DFT results

rutile-structured TiO₂ with Ti-site Sn substitution (1 in 8 f.u.) ((110) film clamped to the lattice of IrO2, space group P1, the ideal rutile cell's axes a ≤ b) was studied in r²SCAN+rVV10 (remark: not checked against measurements; undoped rutile TiO2 comes out much too soft; includes local shifts around the defects), where its mean polar displacement of Ti along a equals 0.017 Å, its mean polar displacement of Ti along b equals 0.012 Å and its mean polar displacement of Ti along c equals 0.080 Å.
the elementary step cyclo[C(CH₃)CH₂CH₂CH₂CH]* → cyclo[C(CH₃)CH₂CH₂CHCH]* + H* on the Al/Sc-terminated Al₃Sc(111) surface was studied in harmonic transition-state theory on optB88-vdW//rev-vdW-DF2 (remark: the same calculation in rev-vdW-DF2 missed its lab check on barriers), where its log10 of the forward rate constant in s⁻¹ (200 °C) equals 5.8, its log10 of the forward rate constant in s⁻¹ (300 °C) equals 6.9, its log10 of the forward rate constant in s⁻¹ (400 °C) equals 7.7, its log10 of the backward rate constant in s⁻¹ (300 °C, per site at unit coverages) equals 5.7 and its log10 of the reaction probability per collision from the gas (300 °C) equals -3.7.